PbSe [Fm-3m] (on the lattice of PbS) was studied in PET-OMAD-S (machine-learned potential), where its shear modulus (VRH average) equals 25.29 GPa, its modulus of elasticity (Hill average) equals 68.39 GPa, its stiffness matrix element C11 equals 197.3 GPa, its stiffness matrix element C12 equals 16.80 GPa, its stiffness matrix element C44 equals 6.61 GPa and its Poisson's ratio (Voigt–Reuss–Hill average) equals 0.352. In the lab, unstrained PbSe (Fm-3m) shows a Young's modulus of 64.3 GPa (polycrystal, resonant ultrasound spectroscopy) and a C12 of 19 GPa (300 K). In the lab, unstrained PbSe (cubic, Fm-3m) shows a C11 of 124 GPa. In the lab, unstrained PbSe (rock salt, Fm-3m) shows a shear modulus of 25.3 GPa (ultrasonic sound velocity), a C44 of 15.9 GPa (298 K) and a Poisson's ratio of 0.29 (ultrasonic sound velocity).
SnGeO4 [I41/a, tetragonal] was studied in DFT-PBE, where its shear modulus (VRH average) equals 42.26 GPa, its modulus of elasticity (Hill average) equals 116.4 GPa, its stiffness matrix element C11 equals 334.4 GPa, its stiffness matrix element C12 equals 159.2 GPa and its stiffness matrix element C13 equals 103.2 GPa.
Cd3Mg3Sb4 [P-42m, tetragonal] was studied in PBE+D4, where its V/N equals 29.5 A^3/atom.
epsilon-indium monoselenide [P-6m2, hexagonal] was studied in PBEsol+D3(BJ), where its shear modulus (VRH average) equals 18.26 GPa, its modulus of elasticity (Hill average) equals 46.81 GPa, its energy difference ΔE with respect to the R3m phase equals 0.37 meV/atom and its Poisson's ratio (Voigt–Reuss–Hill average) equals 0.282.
Within DFT-PBE, Ru2SrBaO6 [Amm2, orthorhombic] is found to have a DOS within ~0.2 eV of E_F of 0.636 states/eV per atom.
NbTaN2 [Pmm2, orthorhombic] was studied in WC, where its calculated VBM–CBM gap equals 0.00 eV.
VCaSi [P4/nmm, tetragonal] (at the lattice parameters of CaMnSi) was studied in DFT-PBE, where its DOS within ~0.2 eV of E_F equals 0.721 states/eV per atom.
Ge3SiO8 [C2/m, monoclinic] was studied in SevenNet-l3i5+D3(BJ) (machine-learned potential), where its V/N equals 9.1 A^3/atom.
LiHgP [F-43m] (+3% biaxial strain in the (111) plane) was studied in DFT (LDA), where its V/N equals 18.9 A^3/atom.
Within DFT (r2SCAN), InScO3 [R32, rhombohedral] (biaxial ε_∥ = -1%, (0001) plane) (remark: doubtful) is found to have a harmonic mean of the directional hole effective masses of 1.392 m₀.
Within GW (G₀W₀@PBE), indium fluoride (InF3) [Pm-3m, cubic] is found to have a calculated minimum direct band gap of 7.830 eV. Experimentally, InF3 (R-3c) has a band gap of 8.2 eV.
MgZn2Sn3O6 [P4mm] was studied in rev-vdW-DF2, where its DOS within ~0.4 eV of E_F equals 0.091 states/eV per atom.
siderite (FeCO3) [R-3c] (+2% biaxial strain in the (11-20) plane) was studied in DFT (LDA), where its magnetic moment equals 0.80 μB/atom.
W5Hf3N8 [Pmm2, orthorhombic] was studied in DFT (LDA) (remark: doubtful: it includes the strain energy of another functional's geometry), where its formation energy per atom equals -1.11 eV atom⁻¹.
Within SevenNet-l3i5+D3(BJ) (machine-learned potential), GeCrTe3 [R-3] (+2% biaxial strain in the (0001) plane, other dimensions held) is found to have an elastic strain energy of 7.280 meV/atom and a mean in-plane normal stress in the tension-positive convention of 2.051 GPa.
CuRuMo2 [P4mm, tetragonal] was studied in DFT-PBE, where its DOS within ~0.2 eV of E_F equals 1.007 states/eV per atom and its average Fermi velocity equals 2.611 10⁵ m/s.
zinc sulfide (ZnS) [Fm-3m, cubic] (at a pressure of 12 GPa) was studied in DFT-PBE, where its ΔH relative to R3m equals -3.26 meV/atom.
ZrTi4Se10 [P-3m1, trigonal] was studied in DFT-PBE (remark: doubtful: it includes the strain energy of another functional's geometry), where its formation energy per atom equals -1.14 eV atom⁻¹.
PbSnSTe [Pmm2] (+0.5% biaxial strain in the (001) plane) was studied in DFT (LDA), where its calculated VBM–CBM gap equals 0.00 eV.
Within MACE-MPA-0 (machine-learned potential), palladium(II) selenide (PdSe) [P42/m, tetragonal] is found to have a K_0 of 87 GPa.
Within PET-MAD-S 1.6 (machine-learned potential), ZrHfN2 [P-3m1, trigonal] (P-3m1-ordered, unlike-pair fraction 25%) is found to have a total-energy difference E − E(ordered P3m1) of 2.666 meV/atom.
Cu3Co [Cmmm, orthorhombic] was studied in LAK, where its DOS within ~0.2 eV of E_F equals 0.449 states/eV per atom, its average Fermi velocity equals 5.799 10⁵ m/s, its degree of spin polarisation around E_F equals -36.75 % and its largest single-site spin moment (m_max) equals 2.010 Bohr magnetons.
wurtzite gallium nitride (biaxial ε_∥ = +1%, (0001) plane) was studied in DFT-PBEsol, where its static k value equals 10.7. Experiment gives unstrained GaN (wurtzite, P63mc) a static permittivity of 9.
Au4NiIn2Sn [Pmm2] was studied in DFT-PBEsol, where its formation energy per atom equals -0.04 eV atom⁻¹.
Within WC, MnMg7 [Fm-3m, cubic] (at the lattice parameters of Mg7Ti) is found to have a calculated VBM–CBM gap of 0.00 eV.
AlGaIn4N6 [Cm, monoclinic] (under uniaxial strain of -2% in the [001] direction) was studied in revPBE, where its V/N equals 14.6 A^3/atom.
Within PET-OMat-S (machine-learned potential), Zn5Cu4Ni [P4/mmm, tetragonal] is found to have a lowest Γ-point phonon frequency excluding acoustic modes (imaginary reported as negative) of 55.31 1/cm.
Within DFT (LDA), Si6C5Ge [R3, rhombohedral] is found to have a calculated VBM–CBM gap of 1.41 eV.
tetragonal lead titanate [P4mm, tetragonal] (at a pressure of 10 GPa) was studied in DFT-PBEsol (remark: doubtful), where its unit-cell parameter c equals 3.905 angstrom and its volume change equals -8.040 %. Measurements on PbTiO3 (tetragonal, P4mm) at ambient pressure find a = 3.904, c = 4.151 Å.
barium iron tantalate (Ba2FeTaO6) [Fm-3m, cubic] was studied in DFT (LDA), where its magnetic moment equals 0.48 μB/atom.
Al7NiPt2Ru4 [P4mm, tetragonal] (under uniaxial strain of -1.2% in the [110] direction) was studied in MACE-MPA-0 (machine-learned potential), where its elastic strain energy equals 1.583 meV/atom and its uniaxial stress (+ tensile, − compressive) equals -3.107 GPa.
Within DFT-PBEsol, MoNb7 [Pm-3, cubic] is found to have a V/N of 17.5 A^3/atom.